Calculated properties

| Formula | Symmetry | Case | Theory | Remark | Result |
|---|---|---|---|---|---|
| Ti2AlN MAX phase | - | sodium at the aluminum position, 1/8 substitution | DFT-PBEsol | - | density of states within about 0.4 eV of the Fermi level 0.529 states/eV per atom |
| monazite-type lanthanum orthovanadate | - | hafnium at the vanadium position, 1/4 substitution | DFT-PBEsol | - | substitution energy 1.25 eV |
| HfV6Ga6 | Immm | neutral gallium monovacancy (7-fold site), 26-atom supercell | DFT-PBEsol | doubtful: it relaxed to a cell whose proportions differ from the given one's by over 8% | density of states within about 0.4 eV of the Fermi level 0.836 states/eV per atom |
| CoNi2Cu2 | P-3m1 | - | PET-OMat-S (machine-learned potential) | - | bulk modulus 173 GPa |
| Rb2LiCrI6 | P-3m1 | (10-10) facet, film thickness 13.6 Å | HISS | - | calculated band gap 2.36 eV |
| MAX-phase Mo2GaC | - | - | MS0 | - | density of states within about 0.4 eV of the Fermi level 0.553 states/eV per atom |
| PtNiGe | P4/nmm | neutral antisite nickel on the germanium sublattice, 24-atom supercell | AM05 | - | density of states within about 0.4 eV of the Fermi level 0.562 states/eV per atom; spin polarisation near the Fermi level -24.21 %; net spin moment of the cell 1.482 μB; largest spin moment on one atom 0.678 μB |
| V3Cr4 | R-3 | titanium at the chromium position (next to 8 Cr), 1/16 substitution | DFT (LDA) | doubtful: it includes the strain energy of another functional's geometry | substitution energy 0.43 eV |